Computed values

Task: estimate the HSE06 on r2SCAN geometries result for a Zn atom (neighbours O at 1.96, 1.98 and 1.98 Å; nearest metal Zn at 2.94 Å; 1.77 Å from the defect) at an O vacancy (charge +1; the missing O was bonded to 2 Ga and 1 Zn; nearest metals Zn at 1.8 Å, Ga at 1.8 Å, Ga at 2.8 Å, Ga at 3.7 Å and In at 3.9 Å) in low-density non-crystalline InGaZnO4 (mass density 5.24 g/cm³) (remark: a learned potential made the glass; this form is never the stable one in HSE06).
Answer: atomic s spin population ρ_s in the PAW sphere 0.021 electrons, p contribution to the atom's net spin in its projector augmented-wave (PAW) sphere 0.023 electrons and on-site d spin population (PAW sphere) 0.011 electrons